First-principles data

Compound	Space group	System	Functional	Remark	Result
β-Ga₂O₃	-	Zr replacing Ga next to the Ga vacancy (Zr_Ga–V_Ga), at Ga sites with 4 O neighbors (average 1.84 Å) and 4 O neighbors (average 1.84 Å), spin moment 1 μB in the +1 charge state and 2 μB in the 0 charge state, with the +1 charge state in a metastable structure	HSE06	it has rearranged away from the named sites; one charge is never the lowest (negative U); may be a broken-symmetry spin state; the carrier's state changes on the way, so the curve is extrapolated; its two charges lie on unlike sites; from an extrapolated curve; such barriers missed their lab check, and real ones can be far lower	classical electron capture barrier at charge +1 from the configuration coordinate diagram 0.86 eV; Marcus barrier height for electron trapping at the defect with charge +1 1.26 eV
c-In₂O₃	-	Mo replacing In next to the In vacancy (Mo_In–V_In), In sites: CN = 6 to O, d_avg = 2.18 Å, and CN = 6 to O, d_avg = 2.19 Å, M = 1 μB (q = +1), 0 μB (q = 0)	r²SCAN	one charge is never the lowest (negative U); such barriers missed their lab check, and real ones can be far lower	classical electron capture barrier at charge +1 from the configuration coordinate diagram 0.04 eV; Marcus barrier height for electron trapping at the defect with charge +1 0.14 eV
4H-SiC	-	Cl replacing C next to H at an interstitial site (Cl_C–Hᵢ), quasi-cubic (k) C site, total magnetic moment 1 μB for q = +1 and 0 μB for q = 0, metastable configuration for q = 0	HISS	depends on the cell's size; such barriers missed their lab check, and real ones can be far lower	classical electron capture barrier at charge +1 from the configuration coordinate diagram 0.03 eV; Marcus barrier height for electron trapping at the defect with charge +1 0.00 eV
HfZrO₄	Pc	F replacing O next to H at an interstitial site (F_O–Hᵢ), O site, CN = 1 Hf + 2 Zr, ⟨d⟩ = 2.11 Å, M = 0 μB (q = +2) and 1 μB (q = +1)	r²SCAN	one charge is never the lowest (negative U); the pair isn't bound at some charges; from an extrapolated curve; such barriers missed their lab check, and real ones can be far lower	classical electron capture barrier at charge +2 from the configuration coordinate diagram 0.04 eV; Marcus barrier height for electron trapping at the defect with charge +2 0.08 eV
alpha-Al₂O₃	R3̄c	Tc replacing Al (Tc_Al), N↑ − N↓ equivalent to 1 μB at q = -1 and 0 μB at q = -2	r²SCAN	a lower electronic state was found; such barriers missed their lab check, and real ones can be far lower	classical electron capture barrier at charge -1 from the configuration coordinate diagram 0.00 eV; Marcus barrier height for electron trapping at the defect with charge -1 0.00 eV
β-Si₃N₄	-	Ti replacing Si next to the N vacancy (Ti_Si–V_N), 3-coordinate N site, mean N–Si bond length 1.74 Å, spin-only moments 0 μB (charge -1) and 1 μB (charge -2), charge -1 in a higher-lying local minimum	HISS	such barriers missed their lab check, and real ones can be far lower	classical electron capture barrier at charge -1 from the configuration coordinate diagram 1.54 eV; Marcus barrier height for electron trapping at the defect with charge -1 1.38 eV
rutile TiO₂	-	Co replacing Ti (Co_Ti), total spin moment of 1 μB in the 0 charge state and 2 μB in the -1 charge state, with a metastable structure in the -1 charge state	r²SCAN	the same atoms are lower as another defect; a lower electronic state was found; depends on the cell's size; such barriers missed their lab check, and real ones can be far lower	classical electron capture barrier at charge 0 from the configuration coordinate diagram 0.13 eV; Marcus barrier height for electron trapping at the defect with charge 0 0.14 eV
AlN	-	Y replacing Al (Y_Al), N↑ − N↓ equivalent to 1 μB at q = +1 and 0 μB at q = 0	DD-r²SCAN	such barriers missed their lab check, and real ones can be far lower	classical hole capture barrier at charge 0 from the configuration coordinate diagram 0.01 eV; hole capture barrier from Marcus theory (initial charge state 0) 0.01 eV
hexagonal La₂O₃	P3̄m1	N replacing O (N_O), N↑ − N↓ equivalent to 1 μB at q = 0 and 0 μB at q = -1	HISS	such barriers missed their lab check, and real ones can be far lower	classical electron capture barrier at charge 0 from the configuration coordinate diagram 1.01 eV; Marcus barrier height for electron trapping at the defect with charge 0 1.03 eV
diamond cubic Si	Fd-3m	Al on Si's site next to interstitial Si, net spin 1 μB at charge +2 and 0 μB at charge +1	DD-r²SCAN	it has rearranged away from the named sites; such barriers missed their lab check, and real ones can be far lower	classical hole capture barrier at charge +1 from the configuration coordinate diagram 0.80 eV; hole capture barrier from Marcus theory (initial charge state +1) 0.93 eV
baddeleyite-type HfO₂	-	Sr replacing Hf next to the O vacancy (Sr_Hf–V_O), 3-fold Hf-coordinated O site, mean distance 2.08 Å, total magnetic moment 1 μB for q = +1 and 0 μB for q = 0	HISS	one charge is never the lowest (negative U); the host also self-traps holes; from an extrapolated curve; such barriers missed their lab check, and real ones can be far lower	classical hole capture barrier at charge 0 from the configuration coordinate diagram 0.03 eV; hole capture barrier from Marcus theory (initial charge state 0) 0.03 eV